DFT results

Formula, Symmetry, System, Theory, Remark, Substitution energy [eV]
CHfN2Nb3, "C2, monoclinic", "Si_C, 1/5 substitution", SevenNet-0 (machine-learned potential), -, 2.22
Ni3Ta, "P63/mmc, hexagonal", "vanadium substituting for Ta, 1/6 substitution", r²SCAN, -, 0.57
AuBa2Ge3Pd4, "P-4m2, tetragonal", "Hg_Au, 1/4 substitution", optPBE-vdW, doubtful: it includes the strain energy of another functional's geometry, 0.20
Nb6PdW, "I4/mmm, tetragonal", "Zr_Nb (next to 12 Nb, 1 Pd and 1 W), 1/24 substitution", HSE, -, 0.47
AlB2-type zirconium boride, -, "Ga_B, 1/16 substitution", PET-OMAD-S (machine-learned potential), -, 2.60
Ti2Sn, P63/mmc, "Si substituting for Sn, 1 in 12", r²SCAN, -, -0.59
Hf3N8Sc5, "R-3m, rhombohedral", "Cl_N (next to 2 Hf and 4 Sc), 1/16 substitution", vdW-DF3-opt1, doubtful: it includes the strain energy of another functional's geometry, 3.74
CdHgTe2, "P3m1, trigonal", "Li_Hg (site 2 of 2), 1/8 substitution", HSE, doubtful: it includes the strain energy of another functional's geometry, -0.48